Calculated properties

When CH3OH* → CH2OH* + H* on Mo(110) precovered with 6.2 Br/nm² (slab cell with a surface area of 1.12 nm²) is calculated with optB88-vdW//rev-vdW-DF2 (remark: the same calculation in rev-vdW-DF2 missed its lab check on clean surfaces' barriers; any barrier to entering the layer is left out), the Ea,app (from the gas-phase reactant) is 0.23 eV.